PET-OMAD-S (machine-learned potential) gives AlInN2Zr4 (space group P-6m2) (under biaxial strain of +2% in the (0001) plane) an energy relative to the unstrained cell of 9.781 meV/atom and a mean in-plane stress, positive in tension of 4.582 GPa.